Computed values

We ran r²SCAN on GaCr$_{5}$ in #65 and found that its bulk modulus K is 111 GPa.